optB86b-vdW on r²SCAN geometries gives vacancy-mediated cobalt diffusion in TiB₂ [#191] (at a Ti lattice site with a paired Ti vacancy, rich limits bounded by the pure elements or by spontaneously forming vacancies, no competing compounds included) (remark: the same calculation in r2SCAN missed its lab check; may not be converged with the cell's size; diffusion in real samples may be far faster) an activation energy for diffusion including vacancy formation in the titanium-rich limit of 10.07 eV and an activation energy for diffusion including vacancy formation in the boron-rich limit of 6.78 eV.
r2SCAN meta-GGA predicts that vacancy-mediated nickel diffusion in TaSi₂ [#180] (at a Si lattice site with a paired Si vacancy, rich limits bounded by the pure elements or by spontaneously forming vacancies, no competing compounds included) (remark: this method missed its lab check; diffusion in real samples may be far faster) has an activation energy for diffusion including vacancy formation in the tantalum-rich limit of 2.46 eV and an activation energy for diffusion including vacancy formation in the silicon-rich limit of 3.15 eV.
RPBE on r²SCAN geometries predicts that Ti migration by the vacancy mechanism in NiAl [Pm-3m] (on Al's site, paired with a vacancy of Al, rich limits set by the pure elements or spontaneous vacancies, ignoring other compounds) (remark: the same calculation in r2SCAN missed its lab check; an upper bound; diffusion in real samples may be far faster) has an activation energy for diffusion including vacancy formation in the nickel-rich limit of 2.43 eV and an activation energy for diffusion including vacancy formation in the aluminum-rich limit of 3.47 eV.
PBEsol on r²SCAN geometries gives vacancy-mediated palladium diffusion in ScAl₃ [#221] (at an Al lattice site with a paired Al vacancy, rich limits bounded by the pure elements or by spontaneously forming vacancies, no competing compounds included) (remark: the same calculation in r2SCAN missed its lab check; diffusion in real samples may be far faster) an activation energy for diffusion including vacancy formation in the aluminum-rich limit of 3.06 eV and an activation energy for diffusion including vacancy formation in the scandium-rich limit of 2.43 eV.